First-principles data

Compound & Symmetry & System & Method & Remark & Result \\
\hline
Ca2TaPt3Ge4 & P-4m2 & neutral Pt vacancy (8-fold site), 30-atom cell & WC & - & electronic DOS in a window of about ±0.4 eV centered on the Fermi energy 0.453 states/eV per atom \\
GaGe2Bi & I-42d & Al substituting for Ge, 1 in 16 & PBEsol & - & electronic DOS in a window of about ±0.4 eV centered on the Fermi energy 0.172 states/eV per atom \\
vanadium aluminum carbide MAX phase & P6$_3$/mmc, no. 194 & Cd$_{Al}$ defect, on 1 of 8 sublattice sites & HSEsol & - & electronic DOS in a window of about ±0.4 eV centered on the Fermi energy 0.410 states/eV per atom \\
CaTi$_2$O$_4$ & Cmcm, no. 63 & Ta$_{Ti}$ defect, on 1 of 12 sublattice sites & vdW-DF3-opt1 & - & electronic DOS in a window of about ±0.4 eV centered on the Fermi energy 0.428 states/eV per atom \\
ScTi5N6 & C2/m & neutral N vacancy (site 1 of 2), 36-atom cell & r2SCAN & - & electronic DOS in a window of about ±0.4 eV centered on the Fermi energy 0.391 states/eV per atom \\
LiLaGe$_2$ & Pnma, no. 62 & Al$_{Ge}$ defect (4-fold site), on 1 of 16 sublattice sites & PBEsol & - & electronic DOS in a window of about ±0.4 eV centered on the Fermi energy 0.296 states/eV per atom \\
Mg4IrZn & I4/m & - & HSE06 & - & electronic DOS in a window of about ±0.4 eV centered on the Fermi energy 0.368 states/eV per atom \\
SrIrSi & P4/nmm, no. 129 & - & LDA & - & electronic DOS in a window of about ±0.4 eV centered on the Fermi energy 0.491 states/eV per atom \\
Ba$_3$InO & Pm$\bar{3}$m, no. 221 & N$_{O}$ defect, 25% N substitution & r2SCAN-L & - & electronic DOS in a window of about ±0.4 eV centered on the Fermi energy 0.807 states/eV per atom \\
Fe$_3$Co$_4$NiB$_4$ & Cmm2, no. 35 & Ni$_{Co}^{0}$ defect (next to 4 B, 3 Co, 5 Fe and 3 Ni), periodic cell with 36 atoms & HSE06 & - & electronic DOS in a window of about ±0.4 eV centered on the Fermi energy 0.226 states/eV per atom; DOS spin polarization near E$_F$ 1.50 %; total spin moment per cell 42.53 μ_B; maximum atom-resolved spin moment 2.966 μ_B \\
V3Te & Pm-3n & Fe substituting for V, 1 in 24 & r2SCAN & - & electronic DOS in a window of about ±0.4 eV centered on the Fermi energy 0.659 states/eV per atom; DOS spin polarization near E$_F$ 3.65 %; total spin moment per cell 2.364 μ_B; maximum atom-resolved spin moment 2.542 μ_B \\
Mn$_2$Co$_{21}$B$_6$ & Fm$\bar{3}$m, no. 225 & C$_{B}$ defect, on 1 of 6 sublattice sites & HISS & - & electronic DOS in a window of about ±0.4 eV centered on the Fermi energy 0.150 states/eV per atom; DOS spin polarization near E$_F$ 23.05 %; total spin moment per cell 42 μ_B; maximum atom-resolved spin moment 4.008 μ_B \\
Cs2BiF6 & P-3m1 & - & r2SCAN & doubtful: the average over energy may be far from the value at the Fermi level itself, and can even change the other way & electronic DOS in a window of about ±0.4 eV centered on the Fermi energy 0.305 states/eV per atom \\
HfZr$_6$In & P4/mmm, no. 123 & - & r2SCAN+SOC & - & electronic DOS in a window of about ±0.4 eV centered on the Fermi energy 1.137 states/eV per atom \\
HfTa3Si2 & Fmm2 & neutral C interstitial, 36-atom cell & r2SCAN+SOC & - & electronic DOS in a window of about ±0.4 eV centered on the Fermi energy 0.464 states/eV per atom \\
YbCd2 & P63/mmc & neutral Cd vacancy (12-fold site), 36-atom cell & r2SCAN & doubtful & electronic DOS in a window of about ±0.4 eV centered on the Fermi energy 3.669 states/eV per atom \\
Ti$_4$Rh$_3$ & R$\bar{3}$, no. 148 & - & PBEsol & - & electronic DOS in a window of about ±0.4 eV centered on the Fermi energy 1.058 states/eV per atom \\
Ti$_4$Ru$_3$Cu & Pmmm, no. 47 & Hf$_{Ti}$ defect (next to 4 Cu and 4 Ru), on 1 of 16 sublattice sites & PBEsol & - & electronic DOS in a window of about ±0.4 eV centered on the Fermi energy 0.599 states/eV per atom \\
Cu$_5$ZnO$_8$ & I$\bar{4}$m2, no. 119 & - & mBEEF & - & electronic DOS in a window of about ±0.4 eV centered on the Fermi energy 0.343 states/eV per atom; DOS spin polarization near E$_F$ 56.05 %; maximum atom-resolved spin moment 0.902 μ_B \\
Ni$_4$GeSi$_3$ & Cmc2$_1$, no. 36 & - & SCAN+rVV10 & - & electronic DOS in a window of about ±0.4 eV centered on the Fermi energy 0.276 states/eV per atom \\
SrPd$_4$Si$_2$ & P4$_2$/mnm, no. 136 & Pd$_{i}^{0}$ defect, periodic cell with 28 atoms & r2SCAN+rVV10 & - & electronic DOS in a window of about ±0.4 eV centered on the Fermi energy 0.367 states/eV per atom \\
Ni$_6$CuAl$_5$ & Immm, no. 71 & Fe$_{Ni}$ defect (next to 6 Al, 2 Cu and 6 Ni), 8.33% Fe substitution & vdW-DF-cx & - & electronic DOS in a window of about ±0.4 eV centered on the Fermi energy 0.546 states/eV per atom; DOS spin polarization near E$_F$ -1.56 %; total spin moment per cell 0.723 μ_B; maximum atom-resolved spin moment 0.577 μ_B \\
HfZr3Sb2P2 & P3m1 & neutral Zr vacancy (site 1 of 3), 32-atom cell & PBEsol & - & electronic DOS in a window of about ±0.4 eV centered on the Fermi energy 0.473 states/eV per atom \\
phi-AgIn2 & I4/mcm & Ti substituting for In, 1 in 16 & LDA & - & electronic DOS in a window of about ±0.4 eV centered on the Fermi energy 0.510 states/eV per atom; total spin moment per cell 0.000 μ_B; maximum atom-resolved spin moment 0.000 μ_B \\
NbCoAs & Pnma, no. 62 & - & HSE06 & - & electronic DOS in a window of about ±0.4 eV centered on the Fermi energy 0.500 states/eV per atom \\
Mg4Pd3In & P4/mmm & Sn substituting for Mg, 1 in 16 & LDA & - & electronic DOS in a window of about ±0.4 eV centered on the Fermi energy 0.333 states/eV per atom \\
AuCu$_2$GaS$_4$ & I$\bar{4}$2m, no. 121 & - & PBEsol & - & electronic DOS in a window of about ±0.4 eV centered on the Fermi energy 0.563 states/eV per atom \\
MoMn$_2$B$_4$ & Immm, no. 71 & V$_{B}^{0}$ defect (3-fold site), periodic cell with 35 atoms & HISS & - & electronic DOS in a window of about ±0.4 eV centered on the Fermi energy 0.209 states/eV per atom; DOS spin polarization near E$_F$ 15.62 %; total spin moment per cell 29.07 μ_B; maximum atom-resolved spin moment 3.292 μ_B \\
CaPt$_6$B$_2$ & P$\bar{3}$1m, no. 162 & Ca$_{i}^{0}$ defect, periodic cell with 27 atoms & r2SCAN+SOC & - & electronic DOS in a window of about ±0.4 eV centered on the Fermi energy 0.290 states/eV per atom \\
Zr$_3$Pd$_{12}$In & P4/mmm, no. 123 & Cd$_{Pd}$ defect (site 3 of 5), on 1 of 24 sublattice sites & PBEsol & doubtful: the average over energy may be far from the value at the Fermi level itself, and can even change the other way & electronic DOS in a window of about ±0.4 eV centered on the Fermi energy 0.344 states/eV per atom \\
Si$_3$CGe$_2$ & P3m1, no. 156 & V$_{Ge}^{0}$ defect (site 1 of 2), periodic cell with 24 atoms & LDA & - & electronic DOS in a window of about ±0.4 eV centered on the Fermi energy 0.251 states/eV per atom \\
Mn$_4$AuC$_2$As & P$\bar{6}$m2, no. 187 & Ti$_{Mn}$ defect (site 1 of 2), on 1 of 16 sublattice sites & HSE03 & - & electronic DOS in a window of about ±0.4 eV centered on the Fermi energy 0.385 states/eV per atom; DOS spin polarization near E$_F$ -16.34 %; total spin moment per cell 44.47 μ_B; maximum atom-resolved spin moment 3.308 μ_B \\